compound  method  remark  average cation coordination number  avg. bond length [Å]  ΔEf [eV atom⁻¹]
amorphous Nb₀.₆₂Ti₀.₂W₀.₁₁Si₀.₀₇O₂.₄₂  r2SCAN+rVV10  a learned potential made the glass  5.41  1.919  -2.83
amorphous Nb81Hf19 oxide  r2SCAN+rVV10  a learned potential made the glass  5.75  1.990  -2.99
amorphous Nb₀.₉₂Si₀.₀₈O₂.₄₆  r2SCAN+rVV10  a learned potential made the glass  5.34  1.927  -2.85
amorphous Nb₀.₉₅La₀.₀₅O₂.₄₅  r2SCAN+rVV10  a learned potential made the glass  5.70  2.002  -2.89
amorphous Nb63Ta37 oxide  r2SCAN+rVV10  a learned potential made the glass  5.49  1.954  -2.90
amorphous Nb₀.₉₂Al₀.₀₈O₂.₄₂  r2SCAN+rVV10  a learned potential made the glass  5.39  1.942  -2.85